Computed values

Sc4Bi2SbTe [P2/m, #10] by r²SCAN+rVV10 -> Drude plasma frequency 3.40 eV, square root of the mean-square Fermi velocity 6.09 ×10⁵ m/s, ρ·λ 26.1 ×10⁻¹⁶ Ω m², smallest principal plasma frequency 3.37 eV, maximum plasma energy ħω_p 3.43 eV, resistivity–mean free path product along the best axis 25.8 ×10⁻¹⁶ Ω m²
W2Rh3Ir3 [Pm, #6] by r2SCAN meta-GGA -> Drude plasma frequency 4.54 eV, square root of the mean-square Fermi velocity 4.18 ×10⁵ m/s, ρ·λ 10.8 ×10⁻¹⁶ Ω m², smallest principal plasma frequency 4.21 eV, maximum plasma energy ħω_p 4.75 eV, resistivity–mean free path product along the best axis 9.49 ×10⁻¹⁶ Ω m²
PtRhTe2 [Amm2, #38] by r2SCAN meta-GGA -> Drude plasma frequency 4.19 eV, square root of the mean-square Fermi velocity 5.55 ×10⁵ m/s, ρ·λ 16.2 ×10⁻¹⁶ Ω m², smallest principal plasma frequency 3.32 eV, maximum plasma energy ħω_p 5.16 eV, resistivity–mean free path product along the best axis 10.9 ×10⁻¹⁶ Ω m²
Mo4Al3 [I4/mmm, #139] by r2SCAN meta-GGA -> Drude plasma frequency 3.34 eV, square root of the mean-square Fermi velocity 3.66 ×10⁵ m/s, ρ·λ 20.2 ×10⁻¹⁶ Ω m², smallest principal plasma frequency 1.98 eV, maximum plasma energy ħω_p 3.85 eV, resistivity–mean free path product along the best axis 15.6 ×10⁻¹⁶ Ω m²
Fe2TaTe3 [P21/m, #11] by r²SCAN+rVV10 -> Drude plasma frequency 1.62 eV, square root of the mean-square Fermi velocity 3.48 ×10⁵ m/s, ρ·λ 70.4 ×10⁻¹⁶ Ω m², smallest principal plasma frequency 0.64 eV, maximum plasma energy ħω_p 2.54 eV, resistivity–mean free path product along the best axis 30.5 ×10⁻¹⁶ Ω m²
FeNi2PtN [P4/mmm, #123] by r2SCAN meta-GGA -> Drude plasma frequency 3.92 eV, square root of the mean-square Fermi velocity 3.57 ×10⁵ m/s, ρ·λ 12.6 ×10⁻¹⁶ Ω m², smallest principal plasma frequency 3.53 eV, maximum plasma energy ħω_p 4.10 eV, resistivity–mean free path product along the best axis 11.9 ×10⁻¹⁶ Ω m²
TiCoP [Pnma] by r2SCAN meta-GGA -> Drude plasma frequency 1.06 eV, square root of the mean-square Fermi velocity 1.85 ×10⁵ m/s, ρ·λ 92.0 ×10⁻¹⁶ Ω m², smallest principal plasma frequency 0.95 eV, maximum plasma energy ħω_p 1.15 eV, resistivity–mean free path product along the best axis 76.7 ×10⁻¹⁶ Ω m²
Sr2CaPt4Zn3 [P-4m2, #115] by r2SCAN meta-GGA -> Drude plasma frequency 3.79 eV, square root of the mean-square Fermi velocity 5.18 ×10⁵ m/s, ρ·λ 21.7 ×10⁻¹⁶ Ω m², smallest principal plasma frequency 3.76 eV, maximum plasma energy ħω_p 3.85 eV, resistivity–mean free path product along the best axis 19.8 ×10⁻¹⁶ Ω m²
Y2Pt9Zn [P4/mmm, #123] by r2SCAN meta-GGA -> Drude plasma frequency 4.01 eV, square root of the mean-square Fermi velocity 3.66 ×10⁵ m/s, ρ·λ 12.4 ×10⁻¹⁶ Ω m², smallest principal plasma frequency 2.84 eV, maximum plasma energy ħω_p 4.49 eV, resistivity–mean free path product along the best axis 10.2 ×10⁻¹⁶ Ω m²
Ca5Ag2Al [I4/mcm] by r2SCAN meta-GGA -> Drude plasma frequency 2.56 eV, square root of the mean-square Fermi velocity 3.48 ×10⁵ m/s, ρ·λ 28.1 ×10⁻¹⁶ Ω m², smallest principal plasma frequency 2.51 eV, maximum plasma energy ħω_p 2.65 eV, resistivity–mean free path product along the best axis 27.9 ×10⁻¹⁶ Ω m²
Y4AuZn3 [P4/mmm, #123] by r2SCAN meta-GGA -> Drude plasma frequency 3.69 eV, square root of the mean-square Fermi velocity 3.87 ×10⁵ m/s, ρ·λ 15.2 ×10⁻¹⁶ Ω m², smallest principal plasma frequency 3.13 eV, maximum plasma energy ħω_p 3.93 eV, resistivity–mean free path product along the best axis 13.7 ×10⁻¹⁶ Ω m²
Ta6SnSb [Pm-3, #200] by r2SCAN meta-GGA -> Drude plasma frequency 3.30 eV, square root of the mean-square Fermi velocity 3.32 ×10⁵ m/s, ρ·λ 16.7 ×10⁻¹⁶ Ω m²
Ti4MoFe3 [P4/mmm, #123] by r2SCAN meta-GGA -> Drude plasma frequency 4.42 eV, square root of the mean-square Fermi velocity 4.56 ×10⁵ m/s, ρ·λ 12.1 ×10⁻¹⁶ Ω m², smallest principal plasma frequency 2.86 eV, maximum plasma energy ħω_p 5.03 eV, resistivity–mean free path product along the best axis 9.25 ×10⁻¹⁶ Ω m²
YScSb2 [P4/mmm, #123] by r²SCAN+rVV10 -> Drude plasma frequency 2.18 eV, square root of the mean-square Fermi velocity 6.27 ×10⁵ m/s, ρ·λ 67.4 ×10⁻¹⁶ Ω m², smallest principal plasma frequency 2.06 eV, maximum plasma energy ħω_p 2.39 eV, resistivity–mean free path product along the best axis 57.2 ×10⁻¹⁶ Ω m²
Sr2IrSi3 [Fmmm, #69] by r2SCAN meta-GGA -> Drude plasma frequency 3.04 eV, square root of the mean-square Fermi velocity 4.72 ×10⁵ m/s, ρ·λ 28.7 ×10⁻¹⁶ Ω m², smallest principal plasma frequency 0.86 eV, maximum plasma energy ħω_p 3.69 eV, resistivity–mean free path product along the best axis 19.5 ×10⁻¹⁶ Ω m²
Ti3RuPd4 [P4/mmm, #123] by r2SCAN meta-GGA -> Drude plasma frequency 3.66 eV, square root of the mean-square Fermi velocity 4.09 ×10⁵ m/s, ρ·λ 16.4 ×10⁻¹⁶ Ω m², smallest principal plasma frequency 2.54 eV, maximum plasma energy ħω_p 4.11 eV, resistivity–mean free path product along the best axis 13.7 ×10⁻¹⁶ Ω m²
SrScPt [P4/nmm, #129] by r2SCAN meta-GGA -> Drude plasma frequency 2.86 eV, square root of the mean-square Fermi velocity 2.99 ×10⁵ m/s, ρ·λ 20.0 ×10⁻¹⁶ Ω m², smallest principal plasma frequency 1.71 eV, maximum plasma energy ħω_p 3.28 eV, resistivity–mean free path product along the best axis 15.4 ×10⁻¹⁶ Ω m²
YFeRhSi2 [I-4m2] by r2SCAN meta-GGA -> Drude plasma frequency 2.98 eV, square root of the mean-square Fermi velocity 3.56 ×10⁵ m/s, ρ·λ 20.7 ×10⁻¹⁶ Ω m², smallest principal plasma frequency 2.76 eV, maximum plasma energy ħω_p 3.38 eV, resistivity–mean free path product along the best axis 16.8 ×10⁻¹⁶ Ω m²
SrSc4Te6 [Cmcm] by r²SCAN+rVV10 -> Drude plasma frequency 2.19 eV, square root of the mean-square Fermi velocity 3.22 ×10⁵ m/s, ρ·λ 35.2 ×10⁻¹⁶ Ω m², smallest principal plasma frequency 0.67 eV, maximum plasma energy ħω_p 2.76 eV, resistivity–mean free path product along the best axis 23.4 ×10⁻¹⁶ Ω m²
ZrMn6GaGe5 [P-6m2, #187] by r2SCAN meta-GGA -> Drude plasma frequency 1.99 eV, square root of the mean-square Fermi velocity 3.01 ×10⁵ m/s, ρ·λ 38.7 ×10⁻¹⁶ Ω m², smallest principal plasma frequency 1.50 eV, maximum plasma energy ħω_p 2.19 eV, resistivity–mean free path product along the best axis 32.5 ×10⁻¹⁶ Ω m²
PdAu3Bi4 [Pmm2, #25] by r2SCAN meta-GGA -> Drude plasma frequency 6.59 eV, square root of the mean-square Fermi velocity 9.21 ×10⁵ m/s, ρ·λ 10.9 ×10⁻¹⁶ Ω m², smallest principal plasma frequency 5.10 eV, maximum plasma energy ħω_p 7.39 eV, resistivity–mean free path product along the best axis 9.04 ×10⁻¹⁶ Ω m²
La2Ni [C2/m] by r2SCAN meta-GGA -> Drude plasma frequency 2.77 eV, square root of the mean-square Fermi velocity 3.02 ×10⁵ m/s, ρ·λ 21.4 ×10⁻¹⁶ Ω m², smallest principal plasma frequency 2.19 eV, maximum plasma energy ħω_p 3.19 eV, resistivity–mean free path product along the best axis 17.0 ×10⁻¹⁶ Ω m²
Sc2IrGa8 [P4/mmm, #123] by r2SCAN meta-GGA -> Drude plasma frequency 5.14 eV, square root of the mean-square Fermi velocity 7.41 ×10⁵ m/s, ρ·λ 14.5 ×10⁻¹⁶ Ω m², smallest principal plasma frequency 4.14 eV, maximum plasma energy ħω_p 5.58 eV, resistivity–mean free path product along the best axis 12.7 ×10⁻¹⁶ Ω m²
SrYRh6B4 [Pmmm, #47] by r2SCAN meta-GGA -> Drude plasma frequency 3.43 eV, square root of the mean-square Fermi velocity 4.27 ×10⁵ m/s, ρ·λ 19.8 ×10⁻¹⁶ Ω m², smallest principal plasma frequency 2.86 eV, maximum plasma energy ħω_p 4.20 eV, resistivity–mean free path product along the best axis 13.7 ×10⁻¹⁶ Ω m²
Sr3Ag2Bi4 [C2/m, #12] by r²SCAN+rVV10 -> Drude plasma frequency 1.52 eV, square root of the mean-square Fermi velocity 5.37 ×10⁵ m/s, ρ·λ 126 ×10⁻¹⁶ Ω m², smallest principal plasma frequency 0.53 eV, maximum plasma energy ħω_p 2.28 eV, resistivity–mean free path product along the best axis 59.7 ×10⁻¹⁶ Ω m²
HfTiPd [P4/mmm, #123] by r2SCAN meta-GGA -> Drude plasma frequency 4.06 eV, square root of the mean-square Fermi velocity 4.14 ×10⁵ m/s, ρ·λ 13.5 ×10⁻¹⁶ Ω m², smallest principal plasma frequency 3.38 eV, maximum plasma energy ħω_p 4.36 eV, resistivity–mean free path product along the best axis 11.9 ×10⁻¹⁶ Ω m²
ScMgAl [P63/mmc, #194] by r2SCAN meta-GGA -> Drude plasma frequency 3.09 eV, square root of the mean-square Fermi velocity 5.11 ×10⁵ m/s, ρ·λ 29.3 ×10⁻¹⁶ Ω m², smallest principal plasma frequency 2.90 eV, maximum plasma energy ħω_p 3.43 eV, resistivity–mean free path product along the best axis 25.6 ×10⁻¹⁶ Ω m²
Nb2FeCo3 [P63/mmc] by r2SCAN meta-GGA -> Drude plasma frequency 1.92 eV, square root of the mean-square Fermi velocity 1.26 ×10⁵ m/s, ρ·λ 18.5 ×10⁻¹⁶ Ω m², smallest principal plasma frequency 1.82 eV, maximum plasma energy ħω_p 2.10 eV, resistivity–mean free path product along the best axis 15.2 ×10⁻¹⁶ Ω m²
ScAl5 [Cmmm] by r2SCAN meta-GGA -> Drude plasma frequency 5.82 eV, square root of the mean-square Fermi velocity 8.32 ×10⁵ m/s, ρ·λ 13.0 ×10⁻¹⁶ Ω m², smallest principal plasma frequency 5.25 eV, maximum plasma energy ħω_p 6.29 eV, resistivity–mean free path product along the best axis 11.6 ×10⁻¹⁶ Ω m²
Hf3Mn2Si4 [C2/m, #12] by r2SCAN meta-GGA -> Drude plasma frequency 1.78 eV, square root of the mean-square Fermi velocity 1.96 ×10⁵ m/s, ρ·λ 33.7 ×10⁻¹⁶ Ω m², smallest principal plasma frequency 1.63 eV, maximum plasma energy ħω_p 1.94 eV, resistivity–mean free path product along the best axis 28.8 ×10⁻¹⁶ Ω m²
Ho2Sb5 [P21/m, #11] by r²SCAN+rVV10 -> Drude plasma frequency 1.88 eV, square root of the mean-square Fermi velocity 3.76 ×10⁵ m/s, ρ·λ 60.8 ×10⁻¹⁶ Ω m², smallest principal plasma frequency 0.94 eV, maximum plasma energy ħω_p 2.34 eV, resistivity–mean free path product along the best axis 43.4 ×10⁻¹⁶ Ω m²
HfZrPdCu [Amm2, #38] by r2SCAN meta-GGA -> Drude plasma frequency 2.92 eV, square root of the mean-square Fermi velocity 2.96 ×10⁵ m/s, ρ·λ 18.5 ×10⁻¹⁶ Ω m², smallest principal plasma frequency 2.48 eV, maximum plasma energy ħω_p 3.48 eV, resistivity–mean free path product along the best axis 14.6 ×10⁻¹⁶ Ω m²